Computed values

Al32 F1 (P-43m), non-spin-polarized | DFT (r2SCAN) | energy of formation -0.07 eV per atom
N9 Sc1 Ti9 (P-1) | DFT (r2SCAN) | energy of formation -1.90 eV per atom